Relaxed structures from a DFT study of these cases:
- tetrakis(dimethylamido)hafnium adsorbed on a full inhibitor layer of butanal (bound by butanal → C4H7O* + ½ H2; 5.4 per nm²) on bare Pt(111)
- the reaction Hf(NMe2)4 → C8H23HfN4* + H* (by C-H scission; Hf(NMe2)4 = tetrakis(dimethylamido)hafnium) at a full inhibitor layer of butanal (bound by butanal → C4H7O* + ½ H2; 5.4 per nm²) on bare Pt(111)
- the reaction [C4H7O]* + Hf(NMe2)4 → NMe2* + [C4H7O]Hf(NMe2)3* (Hf(NMe2)4 = tetrakis(dimethylamido)hafnium) at a full inhibitor layer of butanal (bound by butanal → C4H7O* + ½ H2; 5.4 per nm²) on bare Pt(111)
- the reaction Hf(NMe2)4 → Hf(NMe2)3* + NMe2* (Hf(NMe2)4 = tetrakis(dimethylamido)hafnium) at a full inhibitor layer of butanal (bound by butanal → C4H7O* + ½ H2; 5.4 per nm²) on bare Pt(111)
- tetrakis(dimethylamido)hafnium adsorbed on a full inhibitor layer of butanal (bound by butanal → C4H7O* + ½ H2; 5.4 per nm²), less one molecule per cell, on bare Pt(111)
- the reaction Hf(NMe2)4 → C8H23HfN4* + H* (by C-H scission; Hf(NMe2)4 = tetrakis(dimethylamido)hafnium) at a full inhibitor layer of butanal (bound by butanal → C4H7O* + ½ H2; 5.4 per nm²), less one molecule per cell, on bare Pt(111)
- the reaction [C4H7O]* + Hf(NMe2)4 → NMe2* + [C4H7O]Hf(NMe2)3* (Hf(NMe2)4 = tetrakis(dimethylamido)hafnium) at a full inhibitor layer of butanal (bound by butanal → C4H7O* + ½ H2; 5.4 per nm²), less one molecule per cell, on bare Pt(111)
- the reaction Hf(NMe2)4 → Hf(NMe2)3* + NMe2* (Hf(NMe2)4 = tetrakis(dimethylamido)hafnium) at a full inhibitor layer of butanal (bound by butanal → C4H7O* + ½ H2; 5.4 per nm²), less one molecule per cell, on bare Pt(111)

They can include metastable forms and reference structures, such as a clean host or a free molecule. Learned potentials proposed many of the starting structures, and made any amorphous part.

A slab (C32H56O8Pt100), relaxed in r2SCAN+rVV10 with the first 50 atoms held:
196
Lattice="13.878 0 0 -6.939 12.0187 0 0 0 27.5" pbc="T T F"
Pt 0 1.602 6
Pt 2.776 1.602 6
Pt 5.551 1.602 6
Pt 8.327 1.602 6
Pt 11.102 1.602 6
Pt -1.388 4.006 6
Pt 1.388 4.006 6
Pt 4.163 4.006 6
Pt 6.939 4.006 6
Pt 9.715 4.006 6
Pt -2.776 6.41 6
Pt 0 6.41 6
Pt 2.776 6.41 6
Pt 5.551 6.41 6
Pt 8.327 6.41 6
Pt -4.163 8.814 6
Pt -1.388 8.814 6
Pt 1.388 8.814 6
Pt 4.163 8.814 6
Pt 6.939 8.814 6
Pt -5.551 11.217 6
Pt -2.776 11.217 6
Pt 0 11.217 6
Pt 2.776 11.217 6
Pt 5.551 11.217 6
Pt 1.388 0.801 8.266
Pt 4.163 0.801 8.266
Pt 6.939 0.801 8.266
Pt 9.715 0.801 8.266
Pt 12.49 0.801 8.266
Pt 0 3.205 8.266
Pt 2.776 3.205 8.266
Pt 5.551 3.205 8.266
Pt 8.327 3.205 8.266
Pt 11.102 3.205 8.266
Pt -1.388 5.609 8.266
Pt 1.388 5.609 8.266
Pt 4.163 5.609 8.266
Pt 6.939 5.609 8.266
Pt 9.715 5.609 8.266
Pt -2.776 8.012 8.266
Pt 0 8.012 8.266
Pt 2.776 8.012 8.266
Pt 5.551 8.012 8.266
Pt 8.327 8.012 8.266
Pt -4.163 10.416 8.266
Pt -1.388 10.416 8.266
Pt 1.388 10.416 8.266
Pt 4.163 10.416 8.266
Pt 6.939 10.416 8.266
Pt 8.376 0.028 10.518
Pt 1.39 2.421 10.517
Pt 4.184 2.407 10.465
Pt 6.989 2.422 10.504
Pt 12.495 2.356 10.518
Pt 2.792 4.787 10.511
Pt 11.122 4.769 10.494
Pt -4.141 7.22 10.536
Pt -1.367 7.185 10.519
Pt 1.425 7.214 10.506
Pt 4.211 7.186 10.519
Pt 6.965 7.21 10.519
Pt -2.785 9.596 10.506
Pt 0.066 9.601 10.501
Pt 5.558 9.589 10.523
Pt -6.897 11.978 10.53
Pt -4.17 11.984 10.504
Pt -1.363 11.994 10.476
Pt 4.19 12.016 10.529
Pt 0.046 4.817 10.567
Pt 5.625 4.819 10.565
Pt 8.378 4.77 10.574
Pt 2.803 9.569 10.574
Pt 8.328 9.596 10.629
Pt 9.768 2.402 10.665
Pt 2.857 1.589 12.724
Pt 5.577 1.571 12.705
Pt -1.284 3.913 12.742
Pt 2.835 6.353 12.735
Pt 8.356 6.403 12.735
Pt -1.335 8.879 12.714
Pt 0.06 1.565 12.764
Pt 4.24 3.983 12.761
Pt 0.116 6.307 12.822
Pt -2.618 6.386 12.754
Pt 2.833 11.139 12.771
Pt -2.7 11.232 12.771
Pt 0.059 11.225 12.764
Pt 5.615 11.176 12.757
Pt 8.388 1.572 12.861
Pt 5.567 6.398 12.927
Pt 4.202 8.757 12.922
Pt 7.134 8.882 12.852
Pt 1.488 3.928 13.015
Pt 6.998 3.974 12.96
Pt 9.825 4.044 13.027
Pt -4.035 8.79 13.023
Pt 1.411 8.78 12.991
Pt 11.165 1.532 13.076
Pt -5.44 11.266 13.055
C 5.256 7.799 14.46
C 0.713 8.258 14.739
O 6.35 8.426 14.746
C 7.007 3.229 14.766
C 10.264 4.795 14.778
O -2.854 5.78 14.814
O 0.272 7.105 14.879
C -3.595 8.599 14.943
C -5.01 11.695 14.945
C 11.297 1.354 15.044
O 7.63 2.188 14.993
C 1.862 3.935 14.953
H 3.043 11.672 15.104
H 0.295 0.98 15.287
H 8.501 7.423 15.272
O 2.996 3.79 15.35
H 3.517 6.92 15.374
O -2.524 8.961 15.359
O -3.884 11.571 15.357
H 5.22 4.056 15.478
H -0.004 4.842 15.486
H 4.716 11.37 15.482
H 0.043 10.057 15.552
C 10.829 0.05 15.683
O 11.788 2.235 15.707
C 4.474 7.353 15.683
C 0.803 0.172 15.831
C 6.244 3.938 15.849
C 0.715 4.145 15.921
H 6.641 4.961 15.889
C 9.273 7.927 15.859
C 0.654 9.212 15.9
H 6.999 11.386 15.894
H 0.183 3.188 15.987
H 9.452 3.271 16.026
H 1.658 9.625 16.046
C 9.709 4.325 16.092
H 8.76 4.872 16.192
H 5.05 6.55 16.161
H 3.651 9.261 16.201
H 7.981 9.568 16.34
H -4.022 7.177 16.398
C 4.284 8.503 16.671
H 5.252 8.98 16.844
C 8.634 8.873 16.869
H 1.408 11.936 16.935
H 8.887 1.575 17.018
H -0.93 8.258 16.966
H 1.951 1.485 17.07
H 5.811 2.266 17.114
H -2.323 4.098 17.13
H 1.843 5.507 17.124
C 10.495 0.127 17.171
C 1.291 0.622 17.203
C 6.255 3.261 17.211
C 0.083 8.606 17.176
C 1.223 4.618 17.282
C 10.611 4.618 17.285
H -3.031 5.684 17.318
C 9.065 0.58 17.423
H 7.056 7.482 17.376
H -4.464 9.456 17.365
H 7.284 3.111 17.548
H 0.666 7.725 17.456
H 3.709 11.152 17.604
H -5.03 11.853 17.639
H 11.2 0.797 17.666
H -0.517 1.722 17.699
H 1.888 3.858 17.701
H -0.573 5.69 17.847
H 2.719 7.564 17.846
H 4.457 4.263 17.887
C 7.822 8.077 17.883
C 3.693 8.033 17.99
C 0.136 0.961 18.132
H -0.529 10.489 18.053
C 5.483 4.096 18.225
H 13.4 0.077 18.324
C 0.101 4.936 18.257
C 0.071 9.614 18.314
H 5.952 5.075 18.362
H 8.462 7.392 18.446
H 8.834 0.6 18.491
H -0.49 4.046 18.485
H 4.345 7.298 18.467
H 1.08 9.962 18.549
H 9.781 3.107 18.602
C 9.976 4.181 18.596
H 7.318 8.731 18.597
H 3.561 8.862 18.689
H 9.026 4.693 18.77
H 0.498 1.33 19.094
H 5.447 3.606 19.199
H 0.503 5.317 19.198
H -0.351 9.176 19.221
H 10.634 4.405 19.439
